[PET-OMAD-S+D3(BJ) (machine-learned potential)] BiSbSe3 (space group R3m), two-dimensional crystal, 3L: cleavage energy = 0.68 J m⁻²
[PET-OMat-S+D3(BJ) (machine-learned potential)] SnSSe (space group P63mc), two-dimensional crystal, 1 monolayer: cleavage energy = 0.34 J m⁻²
[r²SCAN] rhombohedral graphite (C) (space group R-3m), sheet, 3 layers (remark: doubtful: it includes the strain energy of another functional's geometry): cleavage energy = 0.08 J m⁻²
[optB88-vdW] GeBiInTe4 (space group R3m), two-dimensional crystal, 2L: cleavage energy = 0.40 J m⁻²